First-principles data

| Formula | Space group | Case | Functional | Remark | κ_L ∥ a (within one 100 nm grain) [W/(m K)] | Lattice thermal conductivity κ_L of an individual 100 nm crystallite along the b axis [W/(m K)] | c-axis lattice thermal conductivity of a single 100 nm grain [W/(m K)] |
|---|---|---|---|---|---|---|---|
| FeIn2PuO8 | Cmmm | at 300 K | r²SCAN+U | - | 5.5 | 3.0 | 4.6 |
| Y2CuInS4 | Cmcm | at 300 K | r²SCAN | - | 1.4 | 0.55 | 0.88 |
| CaMg2Ga2N4 | Cm | at 600 K | r²SCAN | - | 2.6 | 5.5 | 3.0 |
| orthorhombic perovskite terbium orthoferrite | - | at 600 K | r²SCAN+U | - | 2.4 | 2.5 | 2.4 |
| beta-gallium(II) selenide | P63/mmc | at 300 K | r²SCAN+rVV10 | - | 12 | 12 | 0.78 |
| Hf7TiO16 | P-1 | at 600 K | r²SCAN | - | 3.0 | 2.8 | 2.7 |
| Ga(SO4)F | C2/c | at 600 K | r²SCAN | - | 2.6 | 1.4 | 2.3 |
| CoPt2O6 | P-31m | at 300 K | r²SCAN+U | metallic, and in good metals electrons carry most of the heat; the lattice part leaves out scattering by electrons, so may be too high | 16 | 16 | 5.6 |
| CaZnNiF6 | P42nm | at 300 K | r²SCAN+U | - | 3.2 | 3.2 | 3.9 |
| VSiO3 | C2/c | at 600 K | r²SCAN+U | - | 5.9 | 5.2 | 8.2 |
| AuIrS2 | P63/mmc | at 300 K | r²SCAN | - | 15 | 15 | 17 |
| Ba6ZnRu2O12 | C2/m | at 600 K | r²SCAN | - | 1.6 | 1.8 | 1.5 |
| BaAl4As2O12 | I4/m | at 600 K | r²SCAN | - | 3.9 | 3.9 | 6.1 |
| Cu2NiSiO5 | C2/m | at 600 K | r²SCAN+U | - | 2.2 | 1.8 | 2.9 |
| CsLuSe2 | R-3m | at 600 K | r²SCAN+rVV10 | - | 1.3 | 1.3 | 0.90 |
| SrCu3O4 | Cmmm | at 300 K | r²SCAN | - | 6.8 | 5.8 | 2.4 |
| ScAlWO6 | P-31c | at 300 K | r²SCAN | - | 4.5 | 4.5 | 4.2 |
| Fe2SeS | P4mm | at 600 K | r²SCAN+rVV10 | - | 2.7 | 2.7 | 0.44 |
| NiGa2Se4 | P-3m1 | at 600 K | r²SCAN+rVV10 | - | 4.9 | 4.9 | 0.44 |
| MgPSe2S | C2/m | at 300 K | r²SCAN+rVV10 | - | 4.5 | 4.1 | 1.0 |
| mullite-type GdMn2O5 | - | at 300 K | r²SCAN+U | - | 4.3 | 6.1 | 7.3 |
| Hf2Se3S | P-3m1 | at 600 K | r²SCAN+rVV10 | - | 3.2 | 3.2 | 0.65 |
| Ca4Se3S | P4/mmm | at 300 K | r²SCAN+rVV10 | - | 8.6 | 8.6 | 5.3 |
| Ag2TiI6O18 | R-3 | at 300 K | r²SCAN | - | 1.1 | 1.1 | 0.81 |